Calculated properties

Compound; System; Theory; Remark; Switching barrier [meV per formula unit]; Energy of the reversed state relative to the start, with the dopants left in place [meV per formula unit]; Spontaneous polarization (half the charge switched along c) [μC/cm²]
Pca21-phase Hf0.5Zr0.5O2 with silicon on 6.25% of its cation sites and charge-uncompensated vacancies on 3.12% of its O sites; stress-free, one quasi-random Hf15Zr15Si2O62 cell, uniform polarization reversal with oxygen crossing the cation planes, through Pbcm; r2SCAN+rVV10; "not checked against measurements; the polar phase is strongly distorted"; 186.9; 27.6; 78.3